According to r²SCAN, tetragonal Ca2MgSb2 (P4/mbm) (ISPIN = 1) has a volumetric mass density of 3.98 g/cc, an atomization energy per atom of 3.02 eV per atom and an electronic density of states at the Fermi level N(EF) of 0.46 per eV per atom.
According to r²SCAN, tetragonal Ba4AgCu2InO8 (I4/mmm) has a largest atom-resolved magnetic moment of 0.42 μB, a net magnetization of 0.00 T and an energy gain of the FM state over the most stable alternative spin configuration of -51 meV per magnetic atom.
According to GGA-PBEsol, hexagonal NpNi5 (P6/mmm) has a Hubbard-I f-to-conduction-band excitation energy of 4.3 eV.
At the r²SCAN level, tetragonal K2MoO3F (I4mm) shows a largest atom-resolved magnetic moment of 0.33 μB, a net magnetization of 0.00 T, a magnitude of the spin polarisation of the Fermi-level density of states of 0.0 % and an energy gain of the FM state over the most stable alternative spin configuration of -15 meV per magnetic atom.
At the r²SCAN level, trigonal NaScSe2 (P3m1) shows an average volume per atom of 23.0 Å³ per atom.
According to r2SCAN+U, monoclinic K2CoBr4 (P21/m) has a formation energy of -1.46 eV per atom.
According to HSEsol, Cs2PtSb2 (Cmcm) has a formation energy of -0.59 eV per atom.
At the r²SCAN level, rhombohedral CaMnTc2O6 (R3) shows a formation energy of -2.07 eV per atom.
At the r2SCAN+rVV10 level, florenskyite (TiFeP) shows an average volume per atom of 12.1 Å³ per atom.
At the r²SCAN level, tetragonal Ru2TaSn (I4/mmm) shows an average volume per atom of 16.1 Å³ per atom.
According to r²SCAN, hexagonal CsK2Au5 (P63/mmc) has an average volume per atom of 26.3 Å³ per atom.
At the r²SCAN level, rhombohedral Fe8Pt (R-3) shows a volumetric mass density of 9.71 g/cc, an E_hull (compound itself excluded from the hull) of -12 meV per atom, an atomization energy per atom of 4.90 eV per atom and an electronic density of states at the Fermi level N(EF) of 0.49 per eV per atom.